Calculated properties

According to DFT (LDA), monoclinic (P21/c) ZrO2 with Sc on 6.25% of the cation sites and Mo on 3.12% of the cation sites (stress-free, one quasi-random Zr29Sc2MoO64 cell) (remark: not checked against measurements) has a mean optical permittivity of 5.43.
According to r2SCAN+rVV10, Y-doped tetragonal (P42/nmc) HfO₂ with Y on 12.5% of cation sites and compensating vacancies on 3.12% of O sites (0% biaxial strain relative to the polar phase's (001) plane, lowest-energy orientation for this phase, one Hf₂₈Y₄O₆₂ SQS cell) (remark: not checked against measurements; the tetragonal cell is distorted, and is tetragonal only on average) has a mean optical permittivity of 4.58.
At the DFT-PBEsol level, tetragonal (P42/nmc) Hf0.75Zr0.25O2 with uncompensated vacancies on 4.69% of the O sites (stress-free, one quasi-random Hf24Zr8O61 cell) (remark: not checked against measurements) shows a mean optical permittivity of 6.04.
According to DFT (LDA), ZrO₂ with the monoclinic P21/c structure and dual cation substitution by La (3.12%) and Ta (3.12%) (cell and ions relaxed to zero stress, single Zr₃₀LaTaO₆₄ SQS cell) (remark: not checked against measurements) has a mean optical permittivity of 5.33.
At the hybrid DFT (HSE06) level, tetragonal (P42/nmc) HfO2 with Al on 6.25% of the cation sites, Ce on 3.12% of the cation sites and compensating vacancies on 1.56% of the O sites (stress-free, one quasi-random Hf29Al2CeO63 cell) (remark: not checked against measurements; the tetragonal cell is distorted, and is tetragonal only on average) shows a mean optical permittivity of 4.36.
According to hybrid DFT (HSE06), monoclinic (P21/c) HfO2 with Te on 3.12% of the cation sites (stress-free, one quasi-random Hf31TeO64 cell) (remark: not checked against measurements) has a mean optical permittivity of 4.32.
According to r2SCAN+rVV10, Pca2_1 HfO₂ with 12.5 cat.% La clustered on adjacent cation sites and compensating V_O on 3.12% of O sites (no applied stress or strain, modeled with a Hf₂₈La₄O₆₂ cell) (remark: not checked against measurements; the polar phase is strongly distorted) has a mean optical permittivity of 4.65.
At the DFT (r2SCAN) level, tetragonal (P42/nmc) Hf0.5Zr0.5O2 with La on 12.5% of the cation sites and compensating vacancies on 3.12% of the O sites (clamped to the polar phase's (001) plane at +2% biaxial strain, in its own lowest orientation, one quasi-random Hf14Zr14La4O62 cell) (remark: not checked against measurements; the tetragonal cell is distorted, and is tetragonal only on average) shows a mean optical permittivity of 4.75.
According to r2SCAN+rVV10, (Sc, Nb)-codoped t-HfO₂ (P42/nmc) with dopants on 3.12% and 3.12% of cation sites, respectively (cell and ions relaxed to zero stress, single Hf₃₀ScNbO₆₄ SQS cell) (remark: not checked against measurements) has a mean optical permittivity of 4.81.
According to DFT-PBEsol, Sc-doped tetragonal (P42/nmc) Hf₀.₅Zr₀.₅O₂ with Sc on 6.25% of cation sites and compensating vacancies on 1.56% of O sites (-3% biaxial strain relative to the polar phase's (001) plane, lowest-energy orientation for this phase, one Hf₁₅Zr₁₅Sc₂O₆₃ SQS cell) (remark: not checked against measurements) has a mean optical permittivity of 5.36.
According to DFT (r2SCAN), tetragonal (P42/nmc) HfO2 with Sc on 6.25% of the cation sites and compensating vacancies on 1.56% of the O sites (clamped to the polar phase's (111) plane at 0% biaxial strain, in its own lowest orientation, one quasi-random Hf30Sc2O63 cell) (remark: not checked against measurements; the tetragonal cell is distorted, and is tetragonal only on average) has a mean optical permittivity of 4.68.
According to DFT (r2SCAN), tetragonal (P42/nmc) ZrO2 with Ca on 9.38% of the cation sites and compensating vacancies on 4.69% of the O sites (stress-free, one quasi-random Zr29Ca3O61 cell) (remark: not checked against measurements; the tetragonal cell is distorted, and is tetragonal only on average) has a mean optical permittivity of 4.88.
At the DFT-PBEsol level, La-doped tetragonal (P42/nmc) HfO₂ with La on 6.25% of cation sites and compensating vacancies on 1.56% of O sites (-2% biaxial strain relative to the polar phase's (001) plane, lowest-energy orientation for this phase, one Hf₃₀La₂O₆₃ SQS cell) (remark: not checked against measurements; the tetragonal cell is distorted, and is tetragonal only on average) shows a mean optical permittivity of 5.11.
At the DFT (r2SCAN) level, polar orthorhombic HfO₂ (space group 29) with cation-site Al at 18.8% and compensating O vacancies on 4.69% of the O sublattice (cell and ions relaxed to zero stress, single Hf₂₆Al₆O₆₁ SQS cell) (remark: not checked against measurements; the polar phase is strongly distorted; the cell is held, and may deform if free) shows a mean optical permittivity of 4.38.
At the DFT (r2SCAN) level, the monoclinic P21/c phase of ZrO₂ with 12.5% of its cations replaced by Si plane by plane in adjacent cation planes normal to a of the polar phase (no applied stress or strain, modeled with a Zr₂₈Si₄O₆₄ cell) (remark: not checked against measurements) shows a mean optical permittivity of 4.68.
At the r2SCAN+rVV10 level, monoclinic (P21/c) Hf0.5Zr0.5O2 with W on 12.5% of the cation sites and compensating vacancies on 6.25% of the cation sites (stress-free, one quasi-random Zr14Hf12W4O64 cell) (remark: not checked against measurements) shows a mean optical permittivity of 4.85.
At the DFT-PBEsol level, Sc-doped tetragonal (P42/nmc) Hf₀.₂₅Zr₀.₇₅O₂ with Sc on 6.25% of cation sites and compensating vacancies on 1.56% of O sites (cell and ions relaxed to zero stress, single Zr₂₃Hf₇Sc₂O₆₃ SQS cell) (remark: not checked against measurements) shows a mean optical permittivity of 5.45.
According to hybrid DFT (HSE06), P21/c Hf₀.₂₅Zr₀.₇₅O₂ with 6.25% of the cations replaced by Ge (cell and ions relaxed to zero stress, single Zr₂₃Hf₇Ge₂O₆₄ SQS cell) (remark: not checked against measurements) has a mean optical permittivity of 4.43.
According to DFT-PBEsol, monoclinic P21/c ZrO₂ with 18.8% cation-site Bi doping and 4.69% of O sites vacant for charge compensation (cell and ions relaxed to zero stress, single Zr₂₆Bi₆O₆₁ SQS cell) (remark: not checked against measurements) has a mean optical permittivity of 5.64.
At the DFT (LDA) level, P42/nmc tetragonal ZrO₂ containing 3.12% cerium on the metal sites (cell and ions relaxed to zero stress, single Zr₃₁CeO₆₄ SQS cell) (remark: not checked against measurements) shows a mean optical permittivity of 5.68.
According to DFT (r2SCAN), t-ZrO₂ (P42/nmc) (epitaxially strained to the (111) plane of the polar phase at +1% biaxial strain, in its own lowest-energy orientation) (remark: not checked against measurements) has a mean optical permittivity of 5.06.
According to r2SCAN+rVV10, polar orthorhombic Hf₀.₅Zr₀.₅O₂ (space group 29) with cation-site Yb at 18.8% and compensating O vacancies on 4.69% of the O sublattice (cell and ions relaxed to zero stress, single Hf₁₃Zr₁₃Yb₆O₆₁ SQS cell) (remark: not checked against measurements; the polar phase is strongly distorted) has a mean optical permittivity of 4.67.
At the hybrid DFT (HSE06) level, monoclinic Hf₀.₅Zr₀.₅O₂ of space group P21/c doped with Al (3.12% of cation sites) and Sc (3.12% of cation sites), compensated by vacancies on 1.56% of O sites (cell and ions relaxed to zero stress, single Hf₁₅Zr₁₅AlScO₆₃ SQS cell) (remark: not checked against measurements) shows a mean optical permittivity of 4.33.
At the DFT (LDA) level, polar orthorhombic (Pca21) HfO2 with La on 6.25% of the cation sites and Mo on 3.12% of the cation sites (stress-free, one quasi-random Hf29La2MoO64 cell) (remark: not checked against measurements) shows a mean optical permittivity of 5.32.
At the DFT (LDA) level, monoclinic P21/c Hf₀.₅Zr₀.₅O₂ with 12.5% cation-site Sm doping and 3.12% of O sites vacant for charge compensation (cell and ions relaxed to zero stress, single Hf₁₄Zr₁₄Sm₄O₆₂ SQS cell) (remark: not checked against measurements) shows a mean optical permittivity of 5.02.
According to DFT (r2SCAN), polar orthorhombic Hf₀.₂₅Zr₀.₇₅O₂ (space group 29) with cation-site Ca at 3.12% and compensating O vacancies on 1.56% of the O sublattice (cell and ions relaxed to zero stress, single Zr₂₄Hf₇CaO₆₃ SQS cell) (remark: not checked against measurements) has a mean optical permittivity of 4.89.
At the DFT (LDA) level, tetragonal (P42/nmc) Hf0.5Zr0.5O2 with Ga on 6.25% of the cation sites and compensating vacancies on 1.56% of the O sites (clamped to the polar phase's (111) plane at -3% biaxial strain, in its own lowest orientation, one quasi-random Hf15Zr15Ga2O63 cell) (remark: not checked against measurements; the tetragonal cell is distorted, and is tetragonal only on average) shows a mean optical permittivity of 5.17.
At the DFT (LDA) level, monoclinic (P21/c) ZrO2 with Ba on 6.25% of the cation sites and W on 6.25% of the cation sites (stress-free, one quasi-random Zr28Ba2W2O64 cell) (remark: not checked against measurements) shows a mean optical permittivity of 5.42.
At the DFT (r2SCAN) level, Eu-doped tetragonal (P42/nmc) HfO₂ with Eu on 12.5% of cation sites and compensating vacancies on 3.12% of O sites (cell and ions relaxed to zero stress, single Hf₂₈Eu₄O₆₂ SQS cell) (remark: not checked against measurements; the tetragonal cell is distorted, and is tetragonal only on average) shows a mean optical permittivity of 4.63.
At the r2SCAN+rVV10 level, monoclinic ZrO₂ of space group P21/c doped with Y (6.25% of cation sites) and Gd (6.25% of cation sites), compensated by vacancies on 3.12% of O sites (cell and ions relaxed to zero stress, single Zr₂₈Y₂Gd₂O₆₂ SQS cell) (remark: not checked against measurements) shows a mean optical permittivity of 4.72.
According to DFT (LDA), polar orthorhombic (Pca21) Hf0.5Zr0.5O2 with Sc on 3.12% of the cation sites and Ta on 3.12% of the cation sites (stress-free, one quasi-random Hf15Zr15ScTaO64 cell) (remark: not checked against measurements) has a mean optical permittivity of 5.36.
According to hybrid DFT (HSE06), monoclinic (P21/c) Hf0.5Zr0.5O2 with Lu on 3.12% of the cation sites and Ta on 3.12% of the cation sites (stress-free, one quasi-random Hf15Zr15LuTaO64 cell) (remark: not checked against measurements) has a mean optical permittivity of 4.39.